Calculated properties

Q: What does PBEsol ΔSCF on r²SCAN+rVV10 geometries give for an N atom (bonded to 2 C and Sn; one of 2 alike) of intact adsorbed Sn(NMe2)4 on clean (001) face of TiSi2 in the C54 structure (adsorption density 0.64 nm⁻²) (remark: its lab check passed, but had no case like this; the thin slab distorts; the surface is metastable, as it has a lower form; partly dissociated, with a bond stretched by over 18%; at best metastable, as a reacted form is lower)?
A: The N 1s core-level binding energy relative to E_F (calibrated against one experimental peak) is 397.97 eV.

Q: What does r²SCAN ΔSCF on r²SCAN+rVV10 geometries give for an N atom (in H3N2; bonded to H and N, and to Ti of the surface; accepting an H bond from O) of the adsorbed product of the step OH* + N2H4 → NHNH2* + H2O on hydroxylated anatase TiO2(001) surface (4.7 terminal OH/nm²) (adsorption density 0.78 nm⁻²) (remark: the real surface's full reconstruction is left out; the product may have lower forms)?
A: The BE(N 1s) relative to E_vac of the surface prior to adsorption (single-line experimental calibration) is 404.76 eV.

Task: estimate the r²SCAN ΔSCF on r²SCAN+rVV10 geometries result for an N atom (in C6H20AlN3; bonded to H, 2 C and Al; donating an H bond to O; N-C 1.48 to 1.49 Å, N-Al 1.98 Å) of reacted Al(NMe2)3 (turned into C6H20AlN3 (with H2 from the slab, on O)) on OH-terminated α-quartz SiO2(0001) with 9.7 OH nm⁻² as geminal silanols (adsorption density 0.70 nm⁻²) (remark: its lab check passed, but had no case like this; other products may be lower).
Answer: BE(N 1s) relative to E_vac of the surface prior to adsorption (single-line experimental calibration) 407.11 eV

Q: What does r²SCAN ΔSCF on r²SCAN+rVV10 geometries give for an N atom (bonded to 2 C and Si, and to Al of the surface) of intact adsorbed SiH2(NEt2)2 on amorphous Al2O3 surface with OH at an areal density of 7.2 nm⁻² (adsorption density 0.45 nm⁻²) (remark: its lab check passed, but had no case like this; one small patch, and a learned potential made the glass; the surface is metastable, as it has a lower form)?
A: The BE(N 1s) relative to E_vac of the surface prior to adsorption (single-line experimental calibration) is 404.42 eV.